At the PBEsol level, Ga$_4$P$_3$Bi (I-42m, no. 121) shows a heat of formation of -0.2 eV per atom.